DFT results

Within MACE-MPA-0 (machine-learned potential), BiO₃Ru [R3c] is found to have a cell volume per atom of 12.8 Å³ per atom.
Within EAM (force field), Al₂Cu [P3̄m1] (+2% biaxial strain parallel to (0001), zero out-of-plane strain) (remark: without LO-TO splitting) is found to have a highest Γ-point phonon frequency of 322 1/cm.
β-N₄Sn₃ was studied in PBE0, where its theoretical minimum direct energy gap equals 2.071 eV. In the lab, N4Sn3 (γ, spinel, Fd-3m) shows a band gap of 1.55 eV.
Within LDA, Sr2CaTi3O9 [Cmmm] (+2% uniaxial strain along [010]) is found to have a maximum first-shell bond length around calcium of 2.739 Å and a mean strain normal to the load axis of -0.495 %.
Within HSE06, O₆Si₂Sn [C222] is found to have a theoretical minimum direct energy gap of 5.162 eV.
InSc3N4 [Pmm2] was studied in r2SCAN, where its CBM effective mass equals 0.78 m_0.
GeTi3O8 [P-4m2] was studied in PBEsol, where its theoretical minimum direct energy gap equals 2.351 eV.
Within r2SCAN, Ag₂InSn [Cmmm] ((010)-plane biaxial strain: -1%) is found to have a unit cell dimension a of 6.118 Å, a cell parameter along the b axis of 8.738 Å, a lattice parameter c of 3.123 Å, a calculated density of 8.936 g/cm^3, a mean nearest-neighbour distance of 3.059 Å and a minimum first-shell coordination distance d_min of Sn of 3.059 Å.
Ge₂Mg₃N₈Si₂Zn [P1] was studied in r2SCAN, where its unit cell dimension a equals 5.077 Å, its cell parameter along the b axis equals 5.369 Å, its lattice parameter c equals 6.489 Å, its calculated density equals 4.242 g/cm^3 and its mean nearest-neighbour distance equals 1.847 Å.
Within PBEsol, Ga₂STe [P4/mmm] (pressurized to 2 GPa) is found to have a cell volume per atom of 20.6 Å³ per atom.
MnO₂ [Fm3̄m] was studied in PBE, where its magnetic moment equals 1.00 Bohr magnetons per atom.
Within PBEsol, S₅TeZn₆ [P3m1] (remark: without LO-TO splitting) is found to have a highest Γ-point phonon frequency of 339 1/cm.
Within PBE, Co₂W [Fd3̄m] (remark: doubtful) is found to have a cell volume per atom of 12.0 Å³ per atom.
Within BLYP, cubic Ba₂BiO₆Ta [Fm3̄m] is found to have a cell volume per atom of 17.1 Å³ per atom.
SiTe₂ [I4̄2d] was studied in revPBE, where its CBM effective mass equals 0.58 m_0.
O₄Sn₃Zn [Pmm2] (ordered, space group Pmm2, 35% unlike pairs) was studied in SevenNet-0+D3(BJ) (machine-learned potential) (remark: doubtful: it relaxed to a cell whose proportions differ from the given one's by over 8%), where its cell volume per atom equals 16.0 Å³ per atom.
Pb3ZrTi2O9 [Pm] was studied in PBEsol, where its unit cell dimension a equals 5.785 Å, its cell parameter along the b axis equals 3.967 Å, its lattice parameter c equals 8.937 Å, its calculated density equals 8.006 g/cm^3, its mean nearest-neighbour distance equals 2.023 Å and its lattice parameter β (conventional cell) equals 105.6 degrees.
Within vdW-DF-cx, SrYCoO4 [Cmcm] (Amm2 order with 78% unlike pairs) is found to have a magnetic moment of 0.06 Bohr magnetons per atom.
CHfNTi [P3m1] was studied in PBE, where its D(E) averaged from about 0.2 eV below to about 0.2 eV above E_F equals 0.393 states/eV per atom and its average band velocity magnitude at E_F equals 4.060 10⁵ m/s.
Within r2SCAN, CaCuMgS₃ [P6̄2m] (remark: doubtful: it includes the strain energy of another functional's geometry) is found to have an enthalpy of formation of -1.23 eV/atom.
S₄SiTi [P2] was studied in PBEsol (remark: doubtful: it includes the strain energy of another functional's geometry), where its enthalpy of formation equals -0.66 eV/atom.
Within r2SCAN, Fe₄MgNiO₈ [R3m] ((0001)-plane biaxial strain: -2.4%) (remark: not the ground state) is found to have a maximum atom-resolved spin moment of 4.144 Bohr magnetons and an average of the two in-plane principal stresses (tension taken as positive) of -8.083 GPa.
Within PBE, MgS₃SeZn₃ [R3m] is found to have a cell volume per atom of 21.7 Å³ per atom.
Within PET-MAD-S 1.6 (machine-learned potential), Al3As2Sb [I-4m2] is found to have a Voigt–Reuss–Hill shear modulus of 35.16 GPa, an isotropic Young's modulus in the Voigt–Reuss–Hill (VRH) scheme of 88.56 GPa, a C11 of 112.8 GPa, a C12 of 24.67 GPa, a C13 of 45.83 GPa and a C33 of 93.23 GPa.